First-principles data

a-SiO2 after densification, one He atom, most favorable site in one cell, center to nearest glass atom 3.02 Å before insertion, shortest contact after insertion 3.03 Å for He–O, no thermal motion | r²SCAN+rVV10 (remark: the glass is a bond-switching model) | Bader charge on He: -0.01 e | maximum atomic displacement of the glass: 0.01 angstrom | glass strain energy: 0.00 eV
porous OSG (SiCOH) with CH3/Si = 2/3 (Si27C18O45H54 cell), one He atom, transition-state structure in one cell's limiting constriction, whose centre lies 2.95 Å from the nearest atom of the undistorted network, shortest contact 2.98 Å from guest He to host H | r²SCAN+rVV10 (remark: the glass is a bond-switching model; the top is approximate, as no saddle converged) | Bader charge on He: 0.00 e | maximum atomic displacement of the glass: 0.06 angstrom | glass strain energy: 0.00 eV